We ran LDA on r2SCAN+rVV10 geometries on a Pca2_1 ZrO2 (010) slab in vacuum (6 cation layers) (polar c axis, 2×1 surface cell (54 Å²), unpassivated, 2 Al_Zr + 1 V_O per cell, Al in the subsurface (second) cation layer) (remark: the same calculation in r2SCAN+rVV10 missed its lab check; the doped film is only metastable with the dopants in the middle; includes a rearrangement of a face with the dopants in the middle) and found that its segregation energy from the film's middle (negative if favorable) is -0.139 eV per Al.